Calculated properties

1. monolayer PtSe2 on a polar monolayer of α-In2Se3-type Al2Se3, 1×1 on 1×1 cells, the polar layer strained to fit, the polar layer's dipole towards PtSe2, which lies on its fourfold side: optB86b-vdW (remark: not checked against measurements) electrostatic potential jump across the slab, top minus bottom vacuum 1.590 V
2. diamond-cubic germanium, S on a lattice site adjacent to In on a lattice site, energetically preferred configuration in each charge state: HSE06 (remark: a charge isn't stable at this strain) thermodynamic transition level ε(0/-1) relative to the valence band maximum at a hydrostatic volumetric strain of +1.5% 0.753 eV, (0/-1) transition level above the valence band maximum under +2% biaxial (001) in-plane strain, for the lowest-energy orientation 0.543 eV, ε(0/-1) − E$_{VBM}$ for the lowest-energy orientation under [110] uniaxial stress at -1% strain 0.655 eV, ε(0/-1) − E$_{VBM}$ for the lowest-energy orientation under [110] uniaxial stress at +1% strain 0.673 eV
3. In-Ga-Zn oxide (amorphous, 3:2:1 metal atomic ratio), O atom (bonded to 1 In and 2 Ga; to 2 In and 2 Ga without the defect; 3.04 Å from the defect) at an O vacancy holding one H (charge -1; as H on metal; the missing O was bonded to 1 In, 1 Ga and 1 Zn; nearest metals In at 1.7 Å, Ga at 1.8 Å, Ga at 2.7 Å, Ga at 3.1 Å and In at 3.7 Å): r2SCAN (remark: not checked against measurements; a learned potential made the glass; metals trap two of the electrons, and in HSE06 such forms are almost never as stable as charge +1; includes a lasting rearrangement of the glass; without the cell's charged background, about 0.2 eV higher per unit of positive charge; with the core hole its sign may differ) initial-state ΔBE(O 1s) vs. the O mean in the defect-free film -0.39 eV, O 1s BE shift (initial state only, same atom, defective minus pristine) -0.36 eV
4. amorphous Ta$_2$O$_5$ with a surface OH density of 4.7 nm⁻², C atom (in C8H24N4Ta; bonded to 3 H and N; one of 8 alike) of the adsorbed product of the step O-H* + Ta(NMe2)5 → O-Ta(NMe2)4* + HNMe2, adsorbed at a surface density of 0.79 × 10¹⁴ per cm²: r²SCAN+rVV10 (remark: one small patch, and a learned potential made the glass; the surface is metastable, as it has a lower form; the product may have lower forms) smallest bond length d(C–H) 1.09 Å, d$_{max}$(C–H) 1.10 Å, carbon–nitrogen bond length 1.46 Å, z coordinate relative to the highest non-hydrogen atom of the slab without adsorbate -0.1 Å
5. hydroxylated α-Al2O3(0001), with 15.3 bridging OH per nm², reaction O-SiH2(NHtBu)* + H2O → O-SiH2(OH)* + tBuNH2 (co-reactant's ligand exchange; following O-H* + SiH2(NHtBu)2 → O-SiH2(NHtBu)* + tBuNH2; the grafted Si is bonded to one O of the surface), 1.37 nm² cell: transition-state theory on HSE06-D3(BJ)//r²SCAN+rVV10 (remark: r2SCAN+rVV10 missed its lab check on barriers) base-10 logarithm of the forward reaction rate (s⁻¹ per vacant site) for the gaseous reactant at 1 Torr and 100 °C -5.5, base-10 logarithm of the forward reaction rate (s⁻¹ per vacant site) for the gaseous reactant at 1 Torr and 200 °C -4.0, base-10 logarithm of the forward reaction rate (s⁻¹ per vacant site) for the gaseous reactant at 1 Torr and 300 °C -3.0, base-10 logarithm of the forward reaction rate (s⁻¹ per vacant site) for the gaseous reactant at 1 Torr and 400 °C -2.3, log10 surface reaction rate constant (s⁻¹, from the adsorbed state, 100 °C) -2.6, log10 surface reaction rate constant (s⁻¹, from the adsorbed state, 200 °C) 0.4
6. aluminum antimonide (AlSb) in F$\bar{4}$3m, No. 216, Mo-for-Al substitution, q = +1, spin state 2S = 2: r2SCAN interatomic separation r(Mo-Sb) for the 4 Sb atoms closest to Mo 2.69 Å, Mo–Sb bond-stretching force constant (4 nearest Sb neighbours) 7.0 eV/Å²
7. a single Pd adatom at a close-packed step of Mo(110): r²SCAN+rVV10 (remark: this method missed its lab check on barriers; the slab's magnetism may be an artefact) hop barrier on the terrace at the top of the step 0.476 eV, E$_a$ for hopping along the step foot 0.337 eV, barrier for adatom descent by rolling over the step edge, from the upper-edge site 0.803 eV, excess energy of the hop-down transition state over the terrace-hop transition state 0.497 eV, step-descent barrier by exchange, from the upper step edge 1.088 eV, excess energy of the exchange-descent transition state over the terrace-diffusion transition state 0.782 eV
8. W thermal ALD on W(110) with W(CO)$_6$ as the precursor and N$_2$O as the co-reactant, doses: 10 Pa for 2 s then 100 Pa for 10 s, with 5 s purges: a mean-field microkinetic model on optB88-vdW//rev-vdW-DF2 (worse than guessing on published processes) (remark: this model missed its lab check; the model has no sink for the precursor's carbon, so any that stays limits growth; saturation is unsure, as dense layers rebuild the surface; self-limited growth) net W atom uptake per ALD cycle at 400 °C 1.4 atoms/nm²
9. W-O bond breaking by F⁻(aq) in WO$_3$ modeled as a WO$_2$(OH)-OWO$_2$OH cluster, 1 M etchant, 3 more waters treated explicitly, bond from the metal to the incoming group forms first: B3LYP-D4/C-PCM (remark: this method missed its lab check; rough, as its top isn't a saddle; the metal has fewer neighbors than in many solids, so may react far more easily than its film; the metal may hold too few waters; ωB97M-V's barriers on metals are below measured ones; forms with a further bridge, which can be much lower, were left out) ΔG at 25 °C from the lower to the upper of the two points defining the ωB97M-V barrier 56.7 kJ mol⁻¹
10. adsorbate-free β-Si$_3$N$_4$(0001), surface N atom (bonded to 2 Si, and to C of the adsorbate; 0.3 Å below the adsorbate-free surface's top heavy atom) beside intact adsorbed C2H4, adsorbed at a surface density of 0.67 × 10¹⁴ per cm²: r²SCAN+rVV10 (remark: the surface is metastable, as it has a lower form) smallest bond length d(N–Si) 1.65 Å, d$_{max}$(N–Si) 1.78 Å, N–C bond length to the adsorbate 1.50 Å
11. TiSi2 in Cmcm, Fe on Ti's site: r2SCAN partial charge on iron from Bader analysis 0.27 e, local magnetic moment on Fe 2.39 Bohr magnetons, relaxation volume -2.7 Å^3, d$_{min}$(Fe-Si) 2.52 Å
12. ZnInGaO4 in R3m, Pt on Ga's site, ordered model, neutral, 1 unpaired electron, 1e20 defects/cm³, averaged over directions: PBEsol (partly with r²SCAN force constants) + T-matrix and Boltzmann transport (remark: the same calculation in r2SCAN missed its lab check; leaves out scattering by the defect's spin or reorientation; the real, disordered material conducts heat much less well) lattice thermal conductivity κ$_L$ at 300 K in the mass-only approximation for defect scattering 19.4 W/m-K, lattice thermal conductivity κ$_L$ at 300 K including only the force-constant perturbation of the defect 16.9 W/m-K
13. Si$_2$N$_2$O (amorphous), reaction Si-O + CH3OH → Si-OCH3 + H-O of one molecule with one Si-O bond, attacked Si centre linked to 3 O and 1 N, at one 1.63 Å bond selected for a low-lying TS and product, leaving O shared by 2 Si at an angle of 120°: transition-state theory on r²SCAN+rVV10 (remark: not checked against measurements; a learned potential made the glass; the attacked bond doesn't fully break; no tunnelling or back reaction) log10(A/s⁻¹) at 25 °C (ZPE term included in A) 14.6, base-10 logarithm of the unimolecular rate constant in s⁻¹ for reaction of the pre-reactive complex at 400 °C 6.0, log₁₀ of the pseudo-first-order rate constant per bond in s⁻¹, in equilibrium with gas at 1 bar and 400 °C 0.6, log10(A/s⁻¹) at 400 °C (ZPE term included in A) 13.7, base-10 logarithm of the unimolecular rate constant in s⁻¹ for reaction of the pre-reactive complex at 900 °C 9.0, log₁₀ of the pseudo-first-order rate constant per bond in s⁻¹, in equilibrium with gas at 1 bar and 900 °C 1.9
14. Hf$_2$Si$_2$O$_5$N$_2$ (amorphous), reaction Hf-O + HCl → Hf-Cl + H-O of one molecule with one Hf-O bond, at one 2.02 Å bond picked for a low transition state, with the attacked Hf bonded to 3 O and 2 N, and the leaving O to 1 Si and 1 Hf at an angle of 104° to the bond: PBE0-D3(BJ) on r²SCAN+rVV10 geometries (remark: the same calculation in r2SCAN+rVV10 missed its lab check on reaction energies; a learned potential made the glass; the search is unsure in glasses with a metal; the attacked bond doesn't fully break) overall reaction energy from the free gas molecule and guest-free glass to the product (negative if downhill) 0.04 eV
15. SiHCl$_3$ on the N(CH$_3$)$_2$-modified NbSi$_2$(10$\bar{1}$2) slab (silicon termination, initial N(CH$_3$)$_2$ surface density 3.9 per nm²), cell cross-section 1.53 nm^2: optB88-vdW//rev-vdW-DF2 (remark: the same calculation in rev-vdW-DF2 missed its lab check on clean surfaces) E$_{ad}$ (negative = bound) -0.55 eV
16. hydrogen-free diamond(100) (2×1) symmetric-dimer surface, Cl atom (bonded to C of the surface) of reacted SiCl4 (split into Cl3Si (on C) and Cl (on C)), adsorbed at a surface density of 0.99 × 10¹⁴ per cm²: r²SCAN ΔSCF on r²SCAN+rVV10 geometries (remark: not checked against measurements; other products may be lower) Cl 2p3/2 binding energy shift relative to Cl bonded to Si in gas-phase SiCl$_4$ -1.67 eV, Cl 2p3/2 CLS in the initial-state approximation, relative to Cl bonded to Si in isolated SiCl$_4$ molecules 0.14 eV, final-state contribution to the Cl 2p3/2 core-level shift relative to Cl bonded to Si in gas-phase SiCl$_4$ -1.81 eV
17. zircon-type ZrSiO$_4$, Pt interstitial defect: r2SCAN (remark: the spin is unsure; a lower state may be missing) unpaired-spin count for q = -3 1, unpaired-spin count for q = -4 0.0, on-site magnetic moment of Pt in the +3 charge state, integrated over the PAW sphere 0.56 Bohr magnetons, on-site magnetic moment of Pt in the +1 charge state, integrated over the PAW sphere 0.62 Bohr magnetons, on-site magnetic moment of Pt in the -3 charge state, integrated over the PAW sphere 0.05 Bohr magnetons
18. Ga7AlAs8 in F-43m, Zn on Ga's site, an ordered alloy, on the 24g site with 4 As neighbours at a mean 2.46 Å, in the growth that favours it most, with chemical potentials relative to the elements of -0.22 eV for Zn and -0.68 eV for Ga: r²SCAN with HSE06 band edges + a hydrogenic model with r²SCAN's band mass (remark: not checked against measurements) formation energy in the 0 charge state with the Fermi level at the valence band maximum 0.56 eV
19. cubic boron nitride, Ni-for-B substitution, charge -1, spin 1, about Cs symmetry, nucleus: B with 4 N at 1.50 to 1.58 Å, 2.64 Å from the atom with the most spin, mean of 2 alike: r²SCAN on HSE06 geometries ¹¹B quadrupolar coupling constant C$_Q$ -0.66 MHz, Voronoi atomic spin population ρ -0.002 electrons
20. silicon-doped AlAs (F-43m) with a dopant concentration of 6.8×10²⁰ atoms/cm³ (3.12% of the arsenic replaced), periodic neutral impurities, r2SCAN lattice of the undoped host, spin-orbit coupling neglected: LAK on r²SCAN geometries (remark: not checked against measurements) number of free holes per dopant atom 1
21. α-cristobalite SiO$_2$(101) surface with 4.9 single silanol groups per nm², band of the O-H stretch of hydrogen-bonded OH bonded to Si (the lower in wavenumber of 2 such; one mode per cell) at the reacting site after the step O-Hf(C5H5)(NMe2)2* → O-HfH(C5H5)(NMe2)* + MeN=CH2 (earlier: HfCp(NMe2)3 binds at O-H and loses NMe2 as HNMe2), supercell cross-section 1.6 nm²: r²SCAN+rVV10 (remark: such values missed their lab check in r2SCAN+rVV10; the product may have lower forms; rough for a hydrogen-bonded group) ν$_{anh}$ (Morse estimate) 3210 cm^-1
22. CHCHCCHCH adsorbate on Al/Cu-terminated η2-CuAl(001) slab (axes b < c < a): rev-vdW-DF2 (remark: this method missed its lab check) ΔE$_{form}$ (ref. CH$_4$(g) and H$_2$(g)) 5.68 eV
23. reaction Pt(CH3)2(cod)(g) + (CH3)3CNH2(g) → Pt(s) + CH3C(CH2)NH2(g) + 11/2 C2H4(g), cod: 1,5-cyclooctadiene: CCSD(T) with measured sublimation enthalpies ΔH$_{rxn}$(298 K) 3.05 eV
24. an As vacancy near the interface of Al2O3 on Ga-terminated GaAs(001), 4.7 Å into the GaAs from interface 1, the upper cation-terminated (001) face of GaAs against Al2O3, at a site bonded to 4 Ga: HSE06 (remark: one site in one model) total spin moment in charge state +1 0.00 Bohr magnetons, nearest Ga–Ga spacing across the vacancy for q = +1 2.91 Å